Simulation summary

With HSE, we obtain for Cu4AgGa [Cmmm, No. 65] (lattice parameters set to Au4AgGa values) a calculated E_gap of 0.00 eV.
With r²SCAN+D3(BJ), we obtain for C6F8O4 [P-1, No. 2] (at 6 GPa) a calculated E_gap of 3.25 eV.
With HSE, we obtain for langasite-type La3Ga5SnO14 (-3% biaxial strain in (0001), no Poisson relaxation) a calculated E_gap of 5.50 eV. As measured, unstrained La3Ga5SnO14 (langasite family, P321) has a band gap of 4.6 eV.
Calculations on Ga2AlP3 [Cm, No. 8] (Cm ordering, 39% unlike pairs) with MS2 yield a calculated E_gap of 1.99 eV.
Calculations on Sr2SnGeO6 [C2/m] (on the lattice of Sr2SnRuO6) with r²SCAN yield a calculated E_gap of 1.41 eV.
Calculations on CSc2 [P-3m1, No. 164] with LDA+SOC yield a calculated E_gap of 0.00 eV.
With GGA-PBEsol, we obtain for PbGe4S2Te3 [Cm] a calculated E_gap of 0.25 eV.
Calculations on C2N2Se [Cmce, No. 64] (at 6 GPa) with HISS yield a calculated E_gap of 4.58 eV.
With non-SCC DFTB+LJ (tight binding), we obtain for molybdenum trisulphide [Pnma, No. 62] (+2.4% biaxial strain in (001), no Poisson relaxation) a calculated E_gap of 4.05 eV.
With mTASK, we obtain for C4H10Se [P21, No. 4] a calculated E_gap of 5.65 eV.
With WC+SOC, we obtain for Zr3Pd2NiAl3 [P-62m] a calculated E_gap of 0.00 eV.
Calculations on Ga5N2P2As [Imm2, No. 44] (uniaxially strained by +1% along [010]) with HSE yield a calculated E_gap of 1.35 eV.